Computed values

When BaSbO3 in C2/m is calculated with hybrid DFT (HSE06) (remark: doubtful), the electron band mass is 0.29 m0.

We ran hybrid DFT (HSE06) on SrAlGaB2O7 in R3 (-1.5% equibiaxial strain in (0001)) and found that its strain perpendicular to the (0001) plane is 1.350 %.

When ordered Si0.5Ge0.25Sn0.25 in R3m (+1.6% equibiaxial strain in (0001)) is calculated with DFT (r2SCAN), the cell length a is 4.139 Å, the c lattice constant is 20.01 Å, the density is 4.153 g/cm3, the mean NN distance is 2.465 Å, the shortest Sn–neighbor distance in the first coordination shell is 2.583 Å and the maximum first-shell Sn–neighbour separation r_max is 2.605 Å.

We ran SevenNet-l3i5 (machine-learned potential) on GaAlB2Sb4 in Amm2 and found that its formation enthalpy is 0.23 eV per atom.